Calculated properties

Formula  System  Theory  Remark  Result
near-interface V_O in a HfO2/SiO2/Si(001) heterostructure  0.9 Å into the amorphous SiO2 from interface 4, the lower (001) face of Si against SiO2, at a site bonded to 2 Si, Fermi level at the VBM of Si, against O2 molecules  DFT (r2SCAN)  one site in one model; not checked against measurements  formation energy (charge +1) 6.50 eV; formation energy (charge 0) 5.39 eV
nitrogen substituting for oxygen in amorphous InGaZnO4 with a low density of 5.24 g/cm³  E_F at CBM, vs. ½N2 and ½O2, original O-site coordination: 1 Zn (2.00 Å) + 2 In (2.04, 2.05 Å)  DD-PBE0  a learned potential made the glass; not checked against measurements, and a related check on crystals missed; a single hole may be bound too weakly; one site in one model  formation energy (charge 0) 4.47 eV
CHNC(CH3)NC adsorbed on the Co/Si termination of CoSi(100)  -  r²SCAN+rVV10//rev-vdW-DF2  the same calculation in rev-vdW-DF2 missed its lab check; the slab's lower magnetic state isn't used  formation energy (against CH4(g), NH3(g) and H2(g)) 6.29 eV
AlH2_ads on ruthenium (0001)  -  r²SCAN+rVV10//rev-vdW-DF2  the same calculation in rev-vdW-DF2 missed its lab check  formation energy (against Al(s) and H2(g)) -1.90 eV
SiOC(CH3)(CHC(CH3)(O)) adsorbate on Cu(111)  -  RPBE//rev-vdW-DF2  the same calculation in rev-vdW-DF2 missed its lab check; some starts fell apart, so it may be short-lived  formation energy (against CH4(g), H2O(g), SiH4(g) and H2(g)) 6.80 eV
interstitial O2 molecule in amorphous In-Ga-Zn oxide (In:Ga:Zn = 10:1:1)  at a site next to a void, relaxing in charge state 0 to triplet O2 with one O–In bond of 2.64 Å and the other O not bonded to any metal, Fermi level at the CBM, relative to O2 gas  DD-PBE0  a learned potential made the glass; not checked against measurements, and a related check on crystals missed; without dispersion; one site in one model  formation energy (charge 0) 1.43 eV; formation energy (charge -1) 0.64 eV
CH2C* on Si-terminated HfSi(210) (cell axes b < c < a)  -  rev-vdW-DF2  this method missed its lab check  formation energy (against CH4(g) and H2(g)) 2.07 eV
CC(O)CHC(C)O_ads on molybdenum (111)  -  r²SCAN+rVV10//rev-vdW-DF2  the same calculation in rev-vdW-DF2 missed its lab check  formation energy (against CH4(g), H2O(g) and H2(g)) 5.00 eV